First-principles data

| Formula | Symmetry | Functional | Remark | ω_max(Γ) [cm⁻¹] |
|---|---|---|---|---|
| CoNi2Al2 | R-3m | EAM (force field) | without LO-TO splitting | 361 |
| Cu2O3 | Fdd2 | GGA-PBEsol | without LO-TO splitting | 625 |
| MgSnP | R-3m | PET-MAD-S 1.6 (machine-learned potential) | without LO-TO splitting | 361 |
| CrAsSe | P213 | MACE-MPA-0 (machine-learned potential) | without LO-TO splitting | 214 |
| MnIr2Al4 | R-3m | MACE-MPA-0 (machine-learned potential) | without LO-TO splitting | 349 |
| Ta2WTiC4 | I-4m2 | PET-MAD-S 1.6 (machine-learned potential) | without LO-TO splitting | 625 |
| LaSnSe | P4/nmm | PET-OMat-S (machine-learned potential) | without LO-TO splitting | 151 |
| IrCoCuAl | F-43m | GGA-PBEsol | without LO-TO splitting | 332 |
| Y3Au2Zn | P4/mmm | GGA-PBEsol | without LO-TO splitting | 166 |
| BaIrAs2 | Cmcm | GGA-PBEsol | without LO-TO splitting | 230 |
| YZr2Ga | Cmcm | GGA-PBEsol | without LO-TO splitting | 212 |
| HgTl4S2 | P-1 | PET-MAD-S 1.6+D3(BJ) (machine-learned potential) | without LO-TO splitting | 207 |
| SrRhGa3 | I4mm | PET-MAD-S 1.6 (machine-learned potential) | without LO-TO splitting | 222 |
| NbW2Si6 | I4/mmm | PET-OMat-S (machine-learned potential) | without LO-TO splitting | 414 |
| Ag9Cu | P4/m | EAM (force field) | without LO-TO splitting | 171 |
| Sc4TiIn5 | P4/mmm | GGA-PBEsol | without LO-TO splitting | 221 |
| Co4Zn | I4/m | GGA-PBEsol | without LO-TO splitting | 273 |
| La4RuZn2 | C2/m | PET-OMAD-S (machine-learned potential) | without LO-TO splitting | 198 |
| Nb4ZnSi | P4/mcc | PET-OMAD-S (machine-learned potential) | without LO-TO splitting | 393 |
| ThOI2 | R3m | MACE-MPA-0+D3(BJ) (machine-learned potential) | without LO-TO splitting | 325 |
| NbRu3Ge2 | P4/mmm | GGA-PBEsol | without LO-TO splitting | 259 |
| IrPTe | P21/c | GGA-PBEsol | without LO-TO splitting | 434 |
| Ru2Ir3Co2 | C2/m | PET-OMat-S (machine-learned potential) | without LO-TO splitting | 224 |
| FeCoHfSi2 | I-4m2 | GGA-PBEsol | without LO-TO splitting | 516 |